DFT results

We ran PBEsol+U on HfNbO4 (I41md) and found that its C11 is 452 GPa, its C12 is 32.6 GPa, its C13 is 179 GPa, its C33 is 379 GPa, its C44 is 89.8 GPa and its C66 is 39.8 GPa.

When Gd2CuO4 (gadolinium cuprate) (Cmce) is calculated with r2SCAN meta-GGA, the mean on-site force constant Φ_ii of Gd is 227 N/m, the mean on-site force constant Φ_ii of Cu is 203 N/m and the mean on-site force constant Φ_ii of O is 160 N/m.